{"compound": "NaAgAs", "space_group": "P6_3/mmc, no. 194", "method": "WC", "remark": "doubtful: it includes the strain energy of another functional's geometry", "formation energy per atom [eV/atom]": -0.1}
{"compound": "Ru2CoNiPt4", "space_group": "R-3m", "method": "SevenNet-0 (machine-learned potential)", "volume per atom [Å^3/atom]": 14}
{"compound": "NaLaHf2O6", "space_group": "Cmmm", "method": "PBE", "bulk modulus [GPa]": 150}
{"compound": "Hf2TaNbC4", "space_group": "C2/m, no. 12", "method": "BLYP", "average DOS within approximately ±0.2 eV of the Fermi level [states/eV per atom]": 0.306}
{"compound": "PdNiGeSi", "space_group": "Pm, no. 6", "method": "MACE-MPA-0 (machine-learned potential)", "formation energy per atom [eV/atom]": -0.4}
{"compound": "Li4GeSiS6", "space_group": "Cm, no. 8", "method": "PBE", "formation energy per atom [eV/atom]": -1.0}
{"compound": "MoPd3Si4", "space_group": "Pm, no. 6", "system": "8 GPa", "method": "r²SCAN+rVV10", "average DOS within approximately ±0.2 eV of the Fermi level [states/eV per atom]": 0.371}
{"compound": "CuBr", "system": "2D sheet", "method": "r2SCAN", "valence band maximum below the vacuum level [eV]": 5.4}
{"compound": "Mo4AlC3", "space_group": "P6_3/mmc, no. 194", "system": "+1.5% uniaxial strain parallel to [11-20]", "method": "r2SCAN", "c lattice constant [angstrom]": 23.23, "density [g/cc]": 7.609, "nearest-neighbor distance averaged over all atoms [angstrom]": 2.203, "shortest C nearest-neighbour distance [angstrom]": 2.050, "longest C bond length in the first coordination shell [angstrom]": 2.236, "average transverse strain [%]": -0.436}
{"compound": "Zn3Sb2S2Cl8", "space_group": "C2/m", "method": "PET-MAD-S 1.6 (machine-learned potential)", "formation energy per atom [eV/atom]": -1.0}
{"compound": "WGeSi", "space_group": "I4mm, no. 107", "system": "6 GPa", "method": "r2SCAN", "volume change [%]": -2.661}
{"compound": "AgCrF3", "space_group": "I4/mcm, no. 140", "system": "non-spin-polarized", "method": "PBE", "average DOS within approximately ±0.2 eV of the Fermi level [states/eV per atom]": 1.483}
{"compound": "Nb2Se3Te", "system": "2D sheet", "method": "rSCAN", "average DOS within approximately ±0.2 eV of the Fermi level [states/eV per atom]": 0.785}
{"compound": "TaNbMoSi6", "space_group": "P2", "method": "PET-OMat-S (machine-learned potential)", "Hill shear modulus [GPa]": 132.7, "E_VRH [GPa]": 321.8}
{"compound": "FeB-type TiSi", "system": "+0.8% uniaxial strain parallel to [001]", "method": "MACE-MPA-0 (machine-learned potential)", "E_strained − E_unstrained [meV atom⁻¹]": 0.679, "uniaxial normal stress (compression negative) [GPa]": 1.856}
{"compound": "HFeSe2", "space_group": "Cmcm", "method": "LDA", "average DOS within approximately ±0.2 eV of the Fermi level [states/eV per atom]": 0.777, "spin polarization P close to the Fermi level [%]": -56.70, "maximum atom-resolved spin moment [Bohr magnetons]": 1.028}